With r2SCAN, we obtain for TmWC2 (space group Pnma) a principal EFG component Vzz at the W site of 20.8 ×10²¹ V/m² and a ηQ(W) of 0.37.

Calculations on the yttrium rhodium antimonide YRh2Sb2 (space group P4/nmm) with r2SCAN yield a principal EFG component Vzz at the Y site of 1.98 ×10²¹ V/m² and a ηQ(Y) of 0.00.

With r2SCAN+U, we obtain for the calcium iron oxide Ca2Fe3O8 (space group P-1) a principal EFG component Vzz at the Ca site of -2.53 ×10²¹ V/m², a ηQ(Ca) of 0.12, an absolute value of eQV_zz/h at the calcium nucleus of 2.50 MHz and a highest pure quadrupole resonance frequency of calcium of 0.535 MHz.

Calculations on SrZnSn2 (space group P21/m) with r2SCAN yield a principal EFG component Vzz at the Sr site of 1.50 ×10²¹ V/m², a ηQ(Sr) of 0.80, an absolute value of eQV_zz/h at the strontium nucleus of 11.1 MHz, a highest pure quadrupole resonance frequency of strontium of 1.75 MHz, a principal EFG component Vzz at the Zn site of -2.61 ×10²¹ V/m² and a ηQ(Zn) of 0.81.

With r2SCAN, we obtain for ScMgPt2 (space group P4/mmm) a principal EFG component Vzz at the Sc site of 1.63 ×10²¹ V/m², a ηQ(Sc) of 0.00, an absolute value of eQV_zz/h at the scandium nucleus of 8.65 MHz, a highest pure quadrupole resonance frequency of scandium of 1.85 MHz, a principal EFG component Vzz at the Mg site of 0.47 ×10²¹ V/m² and a ηQ(Mg) of 0.00.

With r2SCAN+rVV10, we obtain for the silver indium gallium selenide Ag3In2GaSe6 (space group C2) a principal EFG component Vzz at the Ga site of -0.24 ×10²¹ V/m², a ηQ(Ga) of 0.75, an absolute value of eQV_zz/h at the gallium nucleus of 1.00 MHz and a highest pure quadrupole resonance frequency of gallium of 0.544 MHz.

Calculations on the thallium manganese rhodium selenide TlMnRhSe3 (space group Cmcm) with r2SCAN yield a principal EFG component Vzz at the Tl site of -6.78 ×10²¹ V/m², a ηQ(Tl) of 0.75, a principal EFG component Vzz at the Mn site of -1.88 ×10²¹ V/m², a ηQ(Mn) of 0.63, an absolute value of eQV_zz/h at the manganese nucleus of 15.0 MHz and a highest pure quadrupole resonance frequency of manganese of 4.22 MHz.

Calculations on FrK2Sc(PO4)2 (space group P-3m1) with r2SCAN yield a principal EFG component Vzz at the Sc site of 1.55 ×10²¹ V/m², a ηQ(Sc) of 0.00, an absolute value of eQV_zz/h at the scandium nucleus of 8.26 MHz, a highest pure quadrupole resonance frequency of scandium of 1.77 MHz, a principal EFG component Vzz at the P site of -2.49 ×10²¹ V/m² and a ηQ(P) of 0.00.

With r2SCAN+rVV10, we obtain for the rubidium thallium rhodium chloride RbTlRhCl6 (space group P312) a principal EFG component Vzz at the Rb site of -1.98 ×10²¹ V/m², a ηQ(Rb) of 0.00, an absolute value of eQV_zz/h at the rubidium nucleus of 6.40 MHz, a highest pure quadrupole resonance frequency of rubidium of 3.20 MHz, a principal EFG component Vzz at the Tl site of 11.3 ×10²¹ V/m² and a ηQ(Tl) of 0.00.

Calculations on HgCu2I3Br (space group Cm) with r2SCAN+rVV10 yield a principal EFG component Vzz at the Cu site of -0.96 ×10²¹ V/m², a ηQ(Cu) of 0.26, an absolute value of eQV_zz/h at the copper nucleus of 5.12 MHz, a highest pure quadrupole resonance frequency of copper of 2.59 MHz, a principal EFG component Vzz at the Br site of -18.6 ×10²¹ V/m² and a ηQ(Br) of 0.37.

With r2SCAN, we obtain for intermetallic DyCdGa (space group P-62m) a principal EFG component Vzz at the Cd site of -3.30 ×10²¹ V/m² and a ηQ(Cd) of 0.76.

Calculations on intermetallic Ba3Zn2Sn2 (space group C2/m) with r2SCAN yield a principal EFG component Vzz at the Zn site of 10.0 ×10²¹ V/m², a ηQ(Zn) of 0.26, an absolute value of eQV_zz/h at the zinc nucleus of 29.5 MHz, a highest pure quadrupole resonance frequency of zinc of 8.75 MHz, a principal EFG component Vzz at the Sn site of 18.7 ×10²¹ V/m² and a ηQ(Sn) of 0.53.